Calculated properties

We ran DFT-HSE06 on Kᵢ in antimonselite (Sb₂Se₃) (using elemental reference phases for the atomic chemical potentials) (remark: a lower state may be missing; not checked against measurements) and found that its formation energy with Fermi level in mid gap is -0.85 eV, its most stable charge with Fermi level in mid gap is 1 e and its formation energy with Fermi level at valence band top (charge +1) is -1.57 eV. We ran LAK on r2SCAN geometries on an In atom (bonded to 6 O; to 5 O without the defect; 3.99 Å from the defect) at interstitial H (charge -1; as H on metal; nearest metals In at 1.8 Å, In at 2.0 Å, Ga at 2.4 Å, Ga at 3.3 Å and Ga at 3.6 Å) in amorphous In-Ga oxide (In:Ga = 2:1) (remark: such values missed their lab check, which had only other elements; a learned potential made the glass; usually not the lowest form at this charge) and found that its quadrupole coupling C_Q of ¹¹⁵In is 243 MHz. We ran HISS on an As–As bonded As dangling bond with two further Ga back-bonds, close to the Al₂O₃-on-As-terminated GaAs(001) interface (1.2 Å into the GaAs from interface 1, the upper As-terminated (001) face of GaAs against Al2O3, total charge 0, reaction: As• + H2 → As-H + H) (remark: one path at one site in one model; the dangling bond's spin starts on another atom; not checked against measurements) and found that its reaction energy from separated reactants to separated products is 1.57 eV. We ran DFT-HSE06 on defect complex of an oxygen vacancy and an added hydrogen atom near the a-HfO₂/a-Al₂O₃ heterointerface (1.9 Å from interface 1 on the amorphous Al₂O₃ side) (remark: one site in one model; the passivant doesn't stay bonded at the defect; this method missed its lab check) and found that its isotropic Al-27 hyperfine coupling of the atom with the most spin (charge state +2) is 808.7 MHz. We ran harmonic transition-state theory on r2SCAN+rVV10//rev-vdW-DF2 on the reaction Ni(Me-amd)2* + H* → Ni(Me-amd)* + HMe-amd* on Al-terminated NiAl(100) (HMe-amd: N,N'-dimethylacetamidine, Me-amd: N,N'-dimethylacetamidinate) (remark: the same calculation in rev-vdW-DF2 missed its lab check on barriers; a lower path, on which other bonds change too, may exist; the barrier may be far too high, as the path may not begin at the reactant's lowest pose) and found that its log10 of the forward rate constant in s⁻¹ (200 °C, per site at unit coverages) is -4.0, its log10 of the forward rate constant in s⁻¹ (300 °C, per site at unit coverages) is -1.1, its log10 of the forward rate constant in s⁻¹ (400 °C, per site at unit coverages) is 1.0 and its log10 of the backward rate constant in s⁻¹ (300 °C, per site at unit coverages) is -3.8. When the transition state of the gas-phase reaction CoCp2 + Si(OCH3)(OSiH3)3 → Co(CH3O)Cp + Si(OSiH3)3(cyclo[CHCHCHCHCH]) (doublet path, step 2 of 2; second reactant: a molecular model of a methoxy group; surface modeled: silica) is calculated with ωB97X-D3(BJ) (remark: another of the model's groups binds in the highest saddle, which may lie too low; spin-contaminated), the Si-C distance (bond that the reaction forms) is 1.96 Å and the Si-C Mayer bond order (bond that the reaction forms) is 0.80. When copper interstitial migration in cubic CoSi₂ in Fm3̄m is calculated with PBEsol on r2SCAN geometries (remark: not checked against measurements), the energy of the true interstitial above the lowest form, where it takes a host atom's site is 0.31 eV. When the band of the O-H stretch of weakly hydrogen-bonded OH bonded to Si (the lower in wavenumber of 2 such; 2 modes per cell) at the reacting site before the step O-H* + SiMe3(NEt2) → O-SiMe2(NEt2)* + CH4 on SiO₂(101) (α-cristobalite, 4.9 single silanols/nm²) (A_cell = 1.6 nm²) is calculated with r2SCAN+rVV10, the mean length of the stretching bonds is 0.968 Å, the Cartesian force constant between the bond's two atoms (along the bond) is 47.1 eV/Å² and the hydrogen-bond length from H to O is 2.30 Å. When the N_Ge-Sn_Ge associate in diamond-cubic Ge (at the experimental lattice parameters, charge state 0, C_3v symmetry) is calculated with DFT-HSE06, the mean distance from N to 3 Ge neighbours (for the defect's N, 64-site cell, one k-point) is 2.102 Å. When a Ga atom (bonded to 4 O; 2.53 Å from the defect) at an O vacancy (charge +2; the missing O was bonded to 1 In and 2 Ga; nearest metals Ga at 2.4 Å, In at 2.5 Å, Ga at 2.5 Å, Zn at 2.9 Å and Zn at 3.3 Å) in amorphous indium gallium zinc oxide with an atomic ratio of In:Ga:Zn = 1:3:2 is calculated with DFT-r2SCAN (remark: such values missed their lab check; a learned potential made the glass), the quadrupole coupling C_Q of ⁷¹Ga is -29.6 MHz and the field-gradient asymmetry η is 0.63. When a surface O atom (bonded to 2 Hf, and to N of the adsorbate; accepting an H bond from O; 0.2 Å below the adsorbate-free surface's top heavy atom) beside reacted NF3 (split into NO (with O from the slab, on O) and 3 × F (on Hf)) on hydroxylated m-HfO₂(001) slab with 7.6 bridge-bonded OH per nm² of surface (surface coverage 0.95 nm⁻²) is calculated with r2SCAN on r2SCAN+rVV10 geometries (remark: other products may be lower), the Bader charge of O (ground state) is -0.94 e. When vacancy-mediated antimony diffusion in cubic TiN in Fm3̄m (N-site substitutional–vacancy pair, vacancy also on the N site) is calculated with PBEsol on r2SCAN geometries (remark: not checked against measurements), the solute-vacancy binding energy (positive if they attract) is 0.24 eV.